With RPBE + dilute-defect thermodynamics with r2SCAN vibrations, we obtain for Cu on the Al site in CuAl$_{2}$ (space group I4/mcm) (remark: not checked against measurements) a log10 of the equilibrium concentration per lattice site at 400 °C (stoichiometric crystal) of -4.0, a log10 of the equilibrium concentration per lattice site at 400 °C (0.2 at.% excess Al) of -5.2 and a log10 of the equilibrium concentration per lattice site at 400 °C (0.2 at.% excess Cu) of -2.7.

Calculations on the Σ = 19 (532)[-111] symmetrical tilt GB in fcc Cu with DFT (r2SCAN) (remark: not checked against measurements) yield a work of separation of 2.75 J/m².

Calculations on N substituting for Si in zinc-blende Si$_{0.5}$Ge$_{0.5}$ (an ordered alloy, charge +1, atom: N with 4 Ge at 2.12 to 2.13 Å, part of the defect) with HSE06 ΔSCF on r2SCAN geometries (remark: such values missed their lab check; the reference defect: metastable, as the same atoms form a lower defect; one k-point can split like atoms by about 0.3 eV; less sure, as charge may have moved towards the hole) yield a core-level N 1s binding-energy shift (relative to N on Si's site at charge -1) of 1.98 eV.

With DFT (r2SCAN), we obtain for an In atom (neighbours O at 2.05, 2.10, 2.15, 2.18 and 2.26 Å; nearest metal Zn at 3.06 Å; 5.45 Å from the defect) at an O vacancy (charge +1; the missing O was bonded to 3 Zn; nearest metals Zn at 1.9 Å, Zn at 1.9 Å, Zn at 2.5 Å, Zn at 3.0 Å and Zn at 3.0 Å) in amorphous In-Ga-Zn-O (In:Ga:Zn = 1:1:4) (remark: not checked against measurements; a learned potential made the glass; it may ionize in a larger cell; this method's Ga and In couplings were 30 to 70% too small in two measured radicals; the isotropic part lacks core polarization; this form is never the stable one in HSE06) an isotropic ¹¹⁵In hyperfine coupling of 167 MHz, a principal ¹¹⁵In hyperfine value (smallest in size) of 165 MHz, a principal ¹¹⁵In hyperfine value (middle in size) of 166 MHz and a principal ¹¹⁵In hyperfine value (largest in size) of 172 MHz.

Calculations on isopropoxodimethylaluminium adsorbed on a full inhibitor layer of aniline (bound by aniline → C6H6N* + ½ H2; 1.9 per nm²), less one molecule per cell, on Ru(0001) (clean surface) (supercell area 1.57 nm², p$_{gas}$ = 10 Pa) with transition-state theory on r2SCAN+rVV10 (remark: not checked against measurements; with estimated vibrations) yield a log10 of the equilibrium fractional coverage by the intact molecule, ignoring reactions (250 °C) of 0.0.

Calculations on a rearranged form of hydroxylated hexagonal La2O3(0001), with OH, after adsorbing 0.8 HCl per nm² (1.20 nm² cell) with r2SCAN+rVV10 (remark: from a provisional projection) yield a mean ICOHP of the intact back bonds to O before the modification (surface La bonded to 1 Cl of the added atoms) of -3.46 eV and a mean ICOHP of the intact back bonds to O after the modification (surface La bonded to 1 Cl of the added atoms) of -3.07 eV.

Calculations on the gas-phase reaction CH3NNH → CH3 + NHN with r2SCAN+rVV10//PBE0-D3(BJ) yield a reaction enthalpy at 298 K of 190.4 kJ/mol.

With hybrid DFT (HSE06), we obtain for L12 Pt$_{3}$Al (r²SCAN geometry) (remark: the lattice has imaginary phonons at 295 K in one or more functionals) a mean Fermi velocity of 5.34 ×10⁵ m/s.

With one-shot HSE06 on r2SCAN+rVV10 orbitals and geometries, we obtain for a substrate-free ZrO$_{2}$ film 8 cation layers thick, cut parallel to the (001) plane of the tetragonal P42/nmc crystal (hkl in the 3.6 × 3.6 × 5.2 Å cell setting, 2 H$_{2}$O/26 Å² adsorbed on each face) (remark: not checked against measurements; it may have no barrier to the lower form; only metastable) an energy relative to the bulk monoclinic (P21/c) phase and free H2O at 0 K of 154.3 meV per cation.

With LAK on r2SCAN geometries, we obtain for an In atom (bonded to 5 O; 3.57 Å from the defect) at an O vacancy (charge 0; the missing O was bonded to 2 In and 1 Ga; nearest metals Ga at 1.6 Å, In at 1.8 Å, In at 2.4 Å, Ga at 3.4 Å and In at 3.6 Å) in InGaZnO$_{4}$ (amorphous, low density, 4.75 g/cm³) (remark: such values missed their lab check, which had only other elements; a learned potential made the glass) a quadrupole coupling C_Q of ¹¹⁵In of 74 MHz.

With scalar-relativistic LDA, we obtain for the H + He system (two neutral atoms in free space) (lowest electronic state found, classical scattering, repulsive part of the potential, vs. center-of-mass energy) (remark: not checked against measurements) a momentum-transfer cross section (at 100 eV) of 0.120 Å² and a momentum-transfer cross section (at 300 eV) of 0.0331 Å².

With LAK on r2SCAN geometries, we obtain for a metal with a share of the trapped electrons at interstitial H (charge -1; with two electrons trapped on metals) in amorphous indium-zinc oxide (2:1 In:Zn) (remark: such values missed their lab check, which had only other elements; a learned potential made the glass; most sites may ionize in a larger cell; some sites aren't minima in HSE06; most sites include a lasting rearrangement of the glass; most sites are probably less stable than at charge +1) a size of the quadrupole coupling C_Q of ¹¹⁵In (mean over the 4 sites where it's bonded to 5 O) of 137 MHz.

Calculations on the gas-phase ion-pair formation e⁻ + FeBr(CO)2 → Fe(CO)2⁺ + Br⁻ + e⁻ with CCSD(T)//ωB97X-D3(BJ) (remark: not checked against measurements; a ground state's spin is unsure) yield a thermochemical threshold energy at 0 K of 6.83 eV.

With B2GP-PLYP-D3(BJ)//ωB97X-D3(BJ), we obtain for gaseous SnFI3 (name: fluorotriiodotin) (remark: not checked against measurements; probably a little low, as the bonds to iodine come out too short) a vertical electron affinity of 1.66 eV and an anion vertical detachment energy of 3.17 eV.

With LAK on r2SCAN geometries, we obtain for an O atom (neighbours Zn at 2.01 Å (which has 5 O), In at 2.12 Å (6 O), In at 2.17 Å (6 O), In at 2.23 Å (5 O); 2.52 Å from the defect) at an O vacancy holding two H (charge 0; as two H on metals; the missing O was bonded to 1 In, 1 Ga and 1 Zn; nearest metals Zn at 1.9 Å, Ga at 1.9 Å, In at 2.3 Å, Zn at 3.4 Å and Zn at 3.5 Å) in amorphous In-Ga-Zn-O (In:Ga:Zn = 5:1:6) (remark: such values missed their lab check; a learned potential made the glass) a quadrupole coupling C_Q of ¹⁷O of -1.49 MHz and a field-gradient asymmetry η of 0.33.

With RPBE//rev-vdW-DF2, we obtain for the reaction Mo(Cp)* + H* → Mo* + CpH* on Si-terminated Mo3Si(110) (remark: this method puts whole depositions too far uphill) a reaction energy (each species adsorbed separately) of 1.98 eV.